Calculated properties

1. Ni₅SiAs (P4/mmm), +0.5% uniaxial strain along [001]: hybrid DFT (HSE06) (remark: without LO-TO splitting) highest Γ-point phonon frequency 325 cm^-1